Compound  Case  Method  Remark  Result
Se-substituted AlP (F-43m, 1.56% Se occupancy on the P site, 3.8×10²⁰ cm⁻³)  periodic dopants in the neutral charge state, lattice vectors of the r2SCAN-relaxed undoped host  DFT-r2SCAN  not checked against measurements  average linear lattice strain if the cell were allowed to relax 0.021 %; Δa/a per unit doping concentration 0.55 Å^3; calculated strain-only band gap change ΔE_g on doping 0.001 eV
an extra La atom in amorphous MgAl2O4  charge +1, Fermi level at mid-gap, mean over cells' lowest sites  r2SCAN+rVV10 on r2SCAN geometries  not checked against measurements; a learned potential made the glass; charge or spin leaves the guest in some cells  solution energy with respect to elemental bulk La -1.09 eV; solution energy relative to a free La atom -5.31 eV